First-principles data

DFT (PBE) gives 6H-SiC (initialized in form 2 of P63mc) an energy relative to the R3m structure of -0.02 meV/atom.